Computed values

DFT-r2SCAN run on MgFeRh2 (Fm-3m) finished: density ρ = 8.56 g cm⁻³, energy above the lowest-energy combination of other phases = 14 meV atom⁻¹, cohesive energy per atom = 4.71 eV atom⁻¹, electronic density of states at the Fermi level N(E_F) = 0.44 per eV per atom
r²SCAN+D4 run on LaTa2W2O11Cl2 (No. 139) finished: density ρ = 6.58 g cm⁻³, electronic density of states at the Fermi level N(E_F) = 0.266 per eV per atom